According to rev-vdW-DF2, MgI₂ (P6₃mc, #186) has a frequency of the lowest Γ-point optical mode (negative values denote imaginary frequencies) of 18.28 1/cm, a directionally averaged lattice thermal conductivity κL at 300 K of 2.447 W/m·K, a κ_lat ⊥ c at 300 K of 3.402 W/m·K and a mean κ_lat of the monoisotopic crystal at T = 300 K of 2.449 W/m·K. According to LDA, BeHgMnSe3 (Imm2) (remark: not the ground state) has an average DOS within approximately ±0.2 eV of the Fermi level of 0.023 states/eV per atom, a spin polarisation of the electronic states near the Fermi level of 37.74 % and a largest on-site spin moment of 4.122 Bohr magnetons. At the MACE-MPA-0 (machine-learned potential) level, Nb₇Au (P4/mmm, #123) (external pressure of 4 GPa) shows a frequency of the lowest Γ-point optical mode (negative values denote imaginary frequencies) of 97.82 1/cm. At the MACE-MPA-0 (machine-learned potential) level, Zr2Pd2LiAg (Amm2) (remark: without LO-TO splitting) shows a top zone-centre optical mode of 421 1/cm. At the PBEsol level, KScS₂ (P3̄m1, #164) shows a formation energy of -1.77 eV per atom. As measured, unstrained Sn (α (gray tin), Fd-3m) has a band gap of 0.0 eV (zero-gap). According to mBEEF, α-Sn (Fd3̄m, #227) ((111)-plane biaxial strain: +1%) has a calculated band gap Eg of 0.00 eV. In the lab, Ti0.75Zr0.25 (alloy, α (hcp), P63/mmc) shows a band gap of 0 eV (a metal, no gap). According to HISS+SOC, ordered Ti₀.₇₅Zr₀.₂₅ (Pmm2, #25) has a calculated band gap Eg of 0.00 eV. At the PBEsol level, CsGaS2 (C2) shows a frequency of the lowest Γ-point optical mode (negative values denote imaginary frequencies) of 30.07 1/cm, a mean electronic dielectric constant ε∞ of 3.541 and an isotropically averaged refractive index n(λ → ∞) of 1.882. At the PBEsol level, Ba₃Mg₃AsN₂H₃ (R3, #146) shows an atomic volume of 18.4 Å3/atom. According to PBEsol, Y₁₀PN (P2/m, #10) ((001)-plane biaxial strain: +1%) has an average DOS within approximately ±0.4 eV of the Fermi level of 1.234 states/eV per atom, a strain energy of 2.069 meV/atom and an average in-plane stress (σxx + σyy)/2 (tensile > 0) of 1.153 GPa. At the PET-OMAD-S+D3(BJ) (machine-learned potential) level, Sn₄ZrS₄Se₆ (P3m1, #156) shows an atomic volume of 22.5 Å3/atom. According to PET-OMAD-S (machine-learned potential), InCdBiCl₆ (P312, #149) has a G_VRH of 5.09 GPa, a Young's modulus E in the Hill approximation of 13.93 GPa, a single-crystal elastic constant C11 of 31.71 GPa, a single-crystal elastic constant C12 of 20.45 GPa, a single-crystal elastic constant C13 of 13.31 GPa and a single-crystal elastic constant C33 of 16.12 GPa. According to PBEsol, Sr₂MgAlIn₂ (Cm, #8) has a polycrystalline P-wave velocity of 4.012 km s⁻¹, a vt (polycrystal) of 2.379 km s⁻¹ and a θD from elastic constants of 258.4 K. At the SevenNet-l3i5 (machine-learned potential) level, Li₃CoO₄ (Cmmm, #65) (remark: not the ground state) shows a G_VRH of 26.01 GPa, a Young's modulus E in the Hill approximation of 70.30 GPa, a Poisson's ratio (Hill) of 0.351, a polycrystalline P-wave velocity of 5.629 km s⁻¹, a vt (polycrystal) of 2.695 km s⁻¹ and a θD from elastic constants of 445.1 K. At the HSE06 level, SrAl₄S₇ (C2/c, #15) (+1% uniaxial deformation along [010]) shows a calculated band gap Eg of 3.83 eV. According to PET-OMAD-S (machine-learned potential), Al₂NP (P4̄m2, #115) has a K0 of 123 GPa. At the DD-r2SCANH level, BCl₃ (P6₃/m, #176) (external pressure of 1 GPa) shows a calculated band gap Eg of 8.29 eV. According to r2SCAN, B₃PSb₂ (P3m1, #156) has a density of 5.335 g/cm³, a mean nearest-neighbor separation of 2.108 Å, a lattice parameter a of 3.557 Å, a unit-cell edge length c of 8.720 Å and an average distance from the B site to its 4 nearest neighbors of 2.180 Å. According to r2SCAN, YSc₅AlN₇ (R3m, #160) (-2% uniaxial deformation along [11̄00]) (remark: without LO-TO splitting) has a top zone-centre optical mode of 702 1/cm. At the HSE06 level, MgHgIn₂F₁₀ (P1̄, #2) shows an effective mass of electrons of 0.53 m₀. At the r2SCAN+D3(BJ) level, TiF (R3̄m, #166) ((0001)-plane biaxial strain: -2%) shows an atomic volume of 12.6 Å3/atom. At the PBEsol level, ordered Zr₂Si₀.₇₅Ge₀.₂₅ (P422, #89) shows a frequency of the lowest Γ-point optical mode (negative values denote imaginary frequencies) of 132.8 1/cm. At the DD-r2SCANH level, SrSnHgO₂Cl₂ (Cm, #8) shows a calculated band gap Eg of 4.16 eV. According to PET-OMat-S (machine-learned potential), SrAg₅ (F4̄3m, #216) (external pressure of 1 GPa) (remark: without LO-TO splitting) has a top zone-centre optical mode of 210 1/cm. According to SCAN, Ca₆SnS₈ (Fm3̄m, #225) has a calculated lowest direct bandgap of 1.509 eV. In experiments on BaTiO3 (P4mm), the band gap is 3.1 eV (undoped, approximate). At the r2SCAN level, rhombohedral BaTiO3 (R3m) (+3% biaxial strain in the (10-10) plane) shows a calculated band gap Eg of 2.87 eV. At the MEAM (force field) level, CoPd₃ (P4/mmm, #123) ((001)-plane biaxial strain: -2%) (remark: without LO-TO splitting) shows a top zone-centre optical mode of 287 1/cm. According to SevenNet-0 (machine-learned potential), Zr₃Ta₃SiAs₂ (P6̄2m, #189) (remark: without LO-TO splitting) has a top zone-centre optical mode of 374 1/cm. At the MACE-MPA-0 (machine-learned potential) level, MgRh2NiC (P4/mmm) shows a G_VRH of 71.21 GPa, a Young's modulus E in the Hill approximation of 187.5 GPa, a single-crystal elastic constant C11 of 306.6 GPa, a single-crystal elastic constant C12 of 120.0 GPa, a single-crystal elastic constant C13 of 100.9 GPa and a single-crystal elastic constant C33 of 279.3 GPa. At the r2SCAN level, GaBAsSb (Pmm2, #25) (external pressure of 1.5 GPa) shows a longest Sb bond length in the first coordination shell of 2.548 Å and a (V − V0)/V0 of -1.772 %. According to r2SCAN, ScTi₂Zn₆ (P6/mmm, #191) has an average DOS within approximately ±0.2 eV of the Fermi level of 0.718 states/eV per atom. According to PET-OMat-S (machine-learned potential), chalcopyrite CuGaSe₂ (I4̄2d, #122) (ε_biax = +1% in the (100) plane, all other strains zero) has a strain energy of 1.794 meV/atom and an average in-plane stress (σxx + σyy)/2 (tensile > 0) of 1.250 GPa.